DFT results

Calculations on CH₃F on the Si(100)-(2×1):H surface, one H on every dimer atom (coverage 0.85 × 10¹⁴ cm⁻², molecular state) with RPBE-D3//r2SCAN+rVV10 (remark: not checked against measurements) yield an adsorbate binding energy E_b (more negative = stronger binding) of -0.15 eV. Calculations on SiF₄ on fluorinated m-ZrO₂(-111), surface F density 18.0 × 10¹⁴ cm⁻² (coverage 0.75 × 10¹⁴ cm⁻², molecular state) with rev-vdW-DF2//r2SCAN+rVV10 (remark: not checked against measurements; the surface is metastable, as it has a lower form) yield an adsorbate binding energy E_b (more negative = stronger binding) of -0.27 eV. Calculations on MeOH adsorbed on dried amorphous SiO2, with strained, exposed Si and 1.4 free OH per nm² (coverage 0.69 × 10¹⁴ cm⁻², molecular state) with RPBE-D3//r2SCAN+rVV10 (remark: the same calculation in r2SCAN+rVV10 missed its lab check; one small patch, and a learned potential made the glass; the surface is metastable, as it has a lower form) yield an adsorbate binding energy E_b (more negative = stronger binding) of -1.03 eV. With RPBE-D3//r2SCAN+rVV10, we obtain for SiH3(NMe2) adsorbed on fluorinated monoclinic HfO2(001), with 7.6 bridging F per nm² (coverage 0.95 per nm², intact) (remark: not checked against measurements; one of several forms of this termination; the surface is metastable, as it has a lower form; at best metastable, as a reacted form is lower in r2SCAN+rVV10) an adsorbate binding energy E_b (more negative = stronger binding) of -1.04 eV. With RPBE//rev-vdW-DF2, we obtain for Si₂H₆(ads) on Si-precovered Ru(0001) with an Si areal density of 11.8 × 10^14 cm⁻² (in-plane cell area 1.02 nm²) (remark: the same calculation in rev-vdW-DF2 missed its lab check on clean surfaces; the layer has a lower arrangement that the search missed) an adsorption energy ΔE_ads (exothermic negative) of 0.22 eV. With RPBE-D3//r2SCAN+rVV10, we obtain for Ti(OMe)4 adsorbed on bare α-Al2O3(0001) (coverage 0.73 per nm², intact) (remark: not checked against measurements; counts from the monomer, though the vapour can be largely dimers) an adsorbate binding energy E_b (more negative = stronger binding) of -4.60 eV. With ωB97M-V//r2SCAN+rVV10, we obtain for atomic F adsorbed on chlorinated rutile TiO2(110), with 2.6 terminal Cl and 2.6 bridging Cl per nm² (adsorbate density 0.87 nm^-2) (remark: not checked against measurements; depends on the slab's thickness; a bond of the surface opens) an adsorbate binding energy E_b (more negative = stronger binding) of -3.03 eV and an adsorption energy referenced to half a gas-phase F₂ molecule of -2.22 eV. Calculations on SiI₃CH₃ on Si-terminated HfSi(210) (b < c < a setting) with RPBE//rev-vdW-DF2 (remark: the same calculation in rev-vdW-DF2 missed its lab check; an adsorbate has partly split; some starts fell apart, so it may be short-lived) yield an adsorption energy ΔE_ads (exothermic negative) of -0.77 eV and a formation energy relative to CH₄(g), SiH₄(g), HI(g) and H₂(g) of -2.36 eV. With rev-vdW-DF2, we obtain for the MoI₃ adsorbate on Mo(110) (remark: this method missed its lab check; a bond is so stretched that an adsorbate may be little more than its pieces; some starts fell apart, so it may be short-lived) an adsorption energy ΔE_ads (exothermic negative) of -7.20 eV and a ΔE_f (vs. Mo(s), HI(g), H₂(g)) of -6.32 eV. Calculations on Pt(MeCp)Me3 adsorbed on TiN(111), with a full layer of O in the places of the next N, and H on one O in three (coverage 1.08 per nm², intact) with rev-vdW-DF2 (remark: not checked against measurements; an idealized termination) yield an adsorbate binding energy E_b (more negative = stronger binding) of -0.78 eV.